formula; symmetry; theory; calculated band gap [eV]; experiment
F6RhSr; No. 148; hybrid DFT (HSE06); 2.28; -
Ag2Cl7Cu2; No. 12; hybrid DFT (HSE06); 0.42; -
FeNi3Pd; No. 2; DFT (r2SCAN); 0.00; -
CdHg4Te5; No. 156; hybrid DFT (HSE06); 0.18; Hg0.8Cd0.2Te (alloy, F-43m): band gap = 0.16 eV (298 K, optical absorption)